First-principles data

1. ThSe (Pm-3m), (110) surface, 5.1 Å film: r2SCAN+SOC WF 2.49 eV
2. Ti4RhAg (P4/mmm), (110) facet, 8.5 Å thick film: vdW-DF3-opt2 WF 4.26 eV
3. Au3Sn2Bi (P21/m), (010) facet, 8.4 Å thick film: HSE06 WF 4.21 eV
4. HfZrTi2N4 (R-3m), (11-20) facet, 4.7 Å thick film: PBEsol WF 3.25 eV
5. SrLaAg2Ge2 (P-3m1), (11-20) facet, 4.5 Å thick film: PBEsol WF 3.27 eV
6. CdHg2Te3 (F222), (110) facet, 4.5 Å thick film: LDA WF 4.69 eV
7. Ba2MgAu, (110)-oriented film, slab thickness of about 8 Å, indexed in the ordered cell, Au atoms nearest the surface replaced with Ag: HSE03 WF 2.43 eV
8. YZnSn2 (P4/nmm), (100) surface, 6.5 Å film: optB88-vdW WF 4.00 eV
9. Ni2Zr2Ge3 (Cmcm), (110) surface, 7.6 Å film: N12 WF 3.26 eV
10. LiZnCl3, neutral Li vacancy in a sheet, 40-atom cell: r2SCAN (remark: doubtful) WF 8.10 eV
11. TaPt (P4/nmm), (110) facet, 9.4 Å thick film: HSE06 WF 4.77 eV
12. Y2Pt4InAl, (10-10)-oriented film, ca. 8 Å thick: HSE06 WF 3.84 eV
13. Mg3Y3Rh2Zn (P-62m), (10-10) surface, 19.2 Å film: SOGGA WF 3.08 eV
14. NiAuSnSb, (11-20)-oriented film, roughly 10 angstroms thick, using the ordered phase's crystallographic axes: HSE06 WF 4.63 eV
15. La3IrSn3Ge2 (P-62m), (10-10) facet, 13.2 Å thick film: r2SCAN (remark: doubtful: the cells may differ in a second way, such as a distortion that only some of them made, so their differences needn't come from the stated change) WF 2.62 eV
16. IrRh3 (I4/mmm), (100) surface, 9.5 Å film: MS-B86bl WF 5.14 eV